Simulation summary

At the r2SCAN level, RbMgCrF6 (P312) shows a largest atomic spin magnetic moment of 2.556 Bohr magnetons. At the r2SCAN level, Sr2CuS2O (Immm) shows a volume per atom of 20.4 Å3/atom.